First-principles data

- Zr₃Te₂S in R32, #155: DFT-PBE ρ_calc 6.983 g/cc, mean distance to the closest neighbouring atom 2.816 angstrom, lattice parameter a 6.402 angstrom, lattice constant c 11.27 angstrom, average distance d_avg from Te to the 6 nearest atoms 2.873 angstrom, average distance d_avg from S to the 6 nearest atoms 2.795 angstrom
- Sn5Si3 in P-43m: DFT-PBEsol ρ_calc 4.882 g/cc, mean distance to the closest neighbouring atom 2.639 angstrom, lattice parameter a 6.132 angstrom, average distance d_avg from Si to the 4 nearest atoms 2.622 angstrom, average distance d_avg from Sn to the 4 nearest atoms 2.677 angstrom
- SnSiO₄ in Pmmm, #47: DFT-PBEsol ρ_calc 5.749 g/cc, mean distance to the closest neighbouring atom 1.879 angstrom, lattice parameter a 2.955 angstrom, b-axis length 6.365 angstrom, lattice constant c 6.475 angstrom, average distance d_avg from Si to the 6 nearest atoms 1.888 angstrom
- Hf₆W₆BiSb₃ in R3, #146: DFT-PBE ρ_calc 14.92 g/cc, mean distance to the closest neighbouring atom 2.739 angstrom, lattice parameter a 7.539 angstrom, lattice constant c 18.64 angstrom, average distance d_avg from Sb to the 12 nearest atoms 2.977 angstrom, average distance d_avg from Bi to the 12 nearest atoms 3.029 angstrom
- Ge₂BiSbSe₅ in Cm, #8: DFT-PBE ρ_calc 5.672 g/cc, mean distance to the closest neighbouring atom 2.640 angstrom, lattice parameter a 13.26 angstrom, b-axis length 5.789 angstrom, lattice constant c 9.341 angstrom, lattice angle β of the conventional cell 134.7 deg
- NaAgSc2Te3Se in P4/mmm: DFT (r2SCAN) ρ_calc 5.580 g/cc, mean distance to the closest neighbouring atom 2.931 angstrom, lattice parameter a 5.886 angstrom, lattice constant c 5.862 angstrom, average distance d_avg from Te to the 6 nearest atoms 2.939 angstrom, average distance d_avg from Se to the 6 nearest atoms 2.939 angstrom
- Cu2AlGaS4 in I-4: DFT-PBE ρ_calc 3.861 g/cc, mean distance to the closest neighbouring atom 2.296 angstrom, lattice parameter a 5.349 angstrom, lattice constant c 10.58 angstrom, average distance d_avg from Al to the 4 nearest atoms 2.284 angstrom, average distance d_avg from Ga to the 4 nearest atoms 2.318 angstrom
- CoAgGe2 in Pmc21: DFT-PBEsol ρ_calc 8.561 g/cc, mean distance to the closest neighbouring atom 2.400 angstrom, lattice parameter a 3.478 angstrom, b-axis length 6.296 angstrom, lattice constant c 5.529 angstrom, average distance d_avg from Ge to the 2 nearest atoms 2.358 angstrom